Simulation summary

Formula & Symmetry & Method & Result \\
\hline
BiSn3Ag4Ba2 & P-4m2, no. 115 & DFT-r2SCAN & states at Fermi level with spin-orbit coupling 0.46 per eV per atom \\
Bi2Mg6AsN & Fm-3m, no. 225 & DFT-r2SCAN & energy above hull 65 meV/atom; cohesive energy 2.79 eV/atom; density 5.27 g/cm³; formation energy with spin-orbit coupling -0.526 eV/atom \\
MnVI4 & P2/m & DFT-HSE06 & calculated band gap 3.38 eV \\
LaCaRbCl6 & P-31c, no. 163 & DFT-HSE06 & calculated least direct gap 6.79 eV; calculated band gap with spin-orbit coupling 6.68 eV \\